{"formula": "matlockite-type BaFI", "sg": "P4/nmm", "case": "S substituting for I, 1 in 8", "xc": "revPBE", "total spin magnetic moment of the cell [μB]": 1, "largest single-site spin moment (m_max) [μB]": 0.833}
{"formula": "pyrochlore La2Ti2O7", "sg": "Fd-3m", "case": "Ce substituting for La, 1 in 8", "xc": "PBE", "total spin magnetic moment of the cell [μB]": 0.978, "largest single-site spin moment (m_max) [μB]": 0.768}
{"formula": "N2 O3 Zr3", "sg": "Cmc2₁", "case": "carbon replacing nitrogen (4-fold site), 25% C", "xc": "r²SCAN", "total spin magnetic moment of the cell [μB]": 1, "largest single-site spin moment (m_max) [μB]": 0.375}
{"formula": "BiBr3", "sg": "P-31m", "case": "Te substituting for Br, 5.56% Te", "xc": "LDA", "total spin magnetic moment of the cell [μB]": 1, "largest single-site spin moment (m_max) [μB]": 0.656}
{"formula": "ordered In₀.₅Ga₀.₅AlSe₃", "sg": "P1", "case": "titanium replacing aluminum (site 1 of 2), 16.7% Ti", "xc": "PBE0", "total spin magnetic moment of the cell [μB]": 1, "largest single-site spin moment (m_max) [μB]": 0.874}
{"formula": "ordered In₀.₇₅Ga₀.₂₅P₀.₅As₀.₅", "sg": "Amm2", "case": "neutral arsenic-on-indium antisite defect (site 1 of 2), 32-atom cell", "xc": "PBEsol", "total spin magnetic moment of the cell [μB]": 0.098, "largest single-site spin moment (m_max) [μB]": 0.013}
{"formula": "ordered ZnS₀.₈Se₀.₂", "sg": "R3m", "case": "lithium replacing zinc (site 2 of 5), 20% Li", "xc": "rVV10", "remark": "doubtful", "total spin magnetic moment of the cell [μB]": 0.137, "largest single-site spin moment (m_max) [μB]": 0.076}
{"formula": "Bi2Sb2S3Te3", "case": "P substituting for S (next to 3 Sb) in a sheet, 1 in 6", "xc": "PBE+D3(BJ)", "remark": "doubtful", "total spin magnetic moment of the cell [μB]": 0.383, "largest single-site spin moment (m_max) [μB]": 0.040}
{"formula": "ordered Ga₀.₅Al₀.₅N", "sg": "Cm", "case": "carbon replacing nitrogen (site 2 of 6), 1 in 12", "xc": "PBEsol+D3", "remark": "doubtful", "total spin magnetic moment of the cell [μB]": 0.261, "largest single-site spin moment (m_max) [μB]": 0.090}
{"formula": "As1 Li2 Nb1 O6", "sg": "R3", "case": "molybdenum replacing niobium, 1 in 4", "xc": "HSE06@PBE", "remark": "doubtful", "total spin magnetic moment of the cell [μB]": 1}
{"formula": "Mn1 Rb2 S2", "sg": "Ibam", "case": "bismuth replacing manganese, 1 in 6", "xc": "PW91", "remark": "not the ground state", "total spin magnetic moment of the cell [μB]": 26, "largest single-site spin moment (m_max) [μB]": 4.372}
{"formula": "ordered Ga₀.₅Al₁.₅O₃", "sg": "R3", "case": "lead replacing gallium, 1 in 4", "xc": "PBEsol", "total spin magnetic moment of the cell [μB]": 0.978, "largest single-site spin moment (m_max) [μB]": 0.265}